Computed values

formula & space group & system & method & remark & result & experiment \\
\hline
N2 O5 S5 & P1 & spin-restricted & r2SCAN+D4 & - & average volume per atom 18.0 Å³/atom & - \\
Ca1 Cu2 In1 & Fm$\bar{3}$m & - & r2SCAN & - & net magnetization 0.00 μB/atom & - \\
P3 Ru1 & P$\bar{1}$ & temperature: 900, doping: 20 & r2SCAN with spin-orbit coupling & - & inertial (conductivity) effective mass at 900 K with 10²⁰ electrons/cm³ 1.36 mₑ; power factor S²σ at optimal electron doping at 900 K for a relaxation time of 10 fs 27.8 μW/(cm K²); (S²σ)_max for electron doping along the highest-PF axis (CRTA, τ = 10 fs, T = 900 K) 50.9 μW/(cm K²); inertial (conductivity) effective mass at 900 K with 10²⁰ holes/cm³ 2.97 mₑ; maximum p-type power factor at 900 K (τ = 10 fs) 28.6 μW/(cm K²); doping-optimized p-type power factor along the most favorable axis at 900 K for a 10 fs scattering time 42.7 μW/(cm K²) & - \\
Cl2 O2 Sr2 Zn1 & I4/mmm & - & HSE06 & - & theoretical direct band gap 5.10 eV & - \\
Be2 Mg1 O3 & Pca2$_1$ & - & r2SCAN & - & ρ$_{calc}$ 3.10 g/cc; formation energy with respect to competing phases 70 meV per atom; cohesive energy 5.88 eV per atom & - \\
PbBiO2F & P21/m & - & r2SCAN & - & average volume per atom 17.9 Å³/atom & - \\
Ac1 Br4 Cs1 & P4/nbm & - & PBE & - & net magnetization 0.00 μB/atom & - \\
Ga4 Mg9 Y5 & Amm2 & - & r2SCAN & - & average volume per atom 23.4 Å³/atom & - \\
K1 Li1 Mn2 O4 & Pmn2$_1$ & - & r2SCAN+U+rVV10 & - & energy by which FM order is favored over the best competing order -64 meV per magnetic atom & - \\
Cu3 Li1 S2 & C2/m & - & r2SCAN+rVV10 & - & ρ$_{calc}$ 4.73 g/cc; formation energy with respect to competing phases 43 meV per atom; cohesive energy 3.86 eV per atom & - \\
UAs (uranium arsenide) & P6$_3$/mmc & - & PBE & - & formation enthalpy -0.55 eV per atom & UAs (Fm-3m): formation enthalpy -234.3 kJ/mol (298 K) \\
BaSc(BO3)(CO3) & P21/m & - & r2SCAN & - & average volume per atom 11.9 Å³/atom & - \\
Cr1 O6 Sc1 V2 & R3 & start: r²SCAN & spin-polarised G0W0 from r2SCAN (with PBEsol+U's spin-orbit coupling added) & - & QP gap E$_g$ (G0W0/r2SCAN, with spin-orbit interaction) 1.10 eV; CBM exchange splitting Δ$_{ex}$ (G₀W₀/r²SCAN + SOC) 0.00 eV; E(lowest empty d) − E$_{CBM}$ (G₀W₀/r²SCAN + SOC) 0.00 eV & - \\
Co1 O8 Tc2 & C2/c & element: Co & PBEsol+U+V & - & mean Hubbard parameter U from linear-response calculations 9.40 eV; average metal–ligand intersite Hubbard V from linear response 1.79 eV; fraction of d character at the top of the valence band in PBEsol+U+V 4 % & - \\
F7 Y1 Zr1 & P2$_1$/m & - & r2SCAN & - & net magnetization 0.00 μB/atom & - \\
In1 O6 Re1 Tl2 & Fm$\bar{3}$m & - & HSE06 & - & theoretical energy band gap 1.31 eV & - \\
Sr$_2$Sb$_2$O$_7$ (strontium pyroantimonate) & Imma & - & HSE06 & - & formation enthalpy -2.15 eV per atom & - \\
I6 Pb2 Ru1 & P2$_1$/c & - & r2SCAN+rVV10 & - & ρ$_{calc}$ 6.90 g/cc; formation energy with respect to competing phases 47 meV per atom; cohesive energy 2.89 eV per atom & - \\
In5P3Te3 & Pmm2 & - & r2SCAN+rVV10 & - & net magnetization 0.00 μB/atom & - \\
NaYF$_4$ (sodium yttrium fluoride) & P3 & - & r2SCAN0 & - & average volume per atom 11.8 Å³/atom & - \\
Al4 Ir1 Si2 Sr1 & P4/mmm & - & PBE & - & average volume per atom 18.8 Å³/atom & - \\
Ba1 K4 Na12 & P$\bar{6}$m2 & - & r2SCAN & - & ρ$_{calc}$ 1.14 g/cc; cohesive energy 1.05 eV per atom; density of states at the Fermi energy 0.652 per eV per atom & - \\
Au1 Lu1 Th1 & Pnma & - & r2SCAN & - & net magnetization 0.00 μB/atom & - \\
half-Heusler ThRhSb & - & - & HSE06 & - & theoretical direct band gap 1.65 eV & - \\
Ni3 P3 Sr1 & Pm$\bar{3}$n & - & r2SCAN & - & average volume per atom 16.8 Å³/atom & - \\
O3 Os1 Tl1 & R$\bar{3}$ & - & vdW-DF-cx & - & formation enthalpy -0.93 eV per atom & - \\
Co1 La1 Sb2 & P4/nmm & - & r2SCAN & the magnetic order is undecided & unsigned degree of spin polarisation at E$_F$ 0.0 % & - \\
Cl7 Cr1 O1 Ti1 & Fmm2 & - & PBE & - & average volume per atom 41.9 Å³/atom & - \\
As1 H1 Mn1 O4 & P2$_1$/m & - & r2SCAN+U & - & average volume per atom 9.2 Å³/atom & - \\
Cs2Pb2Si2O7 & P-3m1 & - & r2SCAN & - & ρ$_{calc}$ 5.78 g/cc; formation energy with respect to competing phases -48 meV per atom; cohesive energy 5.11 eV per atom & - \\
Tl2HgSe2 & Ibam & - & r2SCAN+rVV10 & - & average volume per atom 30.6 Å³/atom & - \\
Li2In & Cmcm & - & PBE & - & theoretical energy band gap 0.00 eV & - \\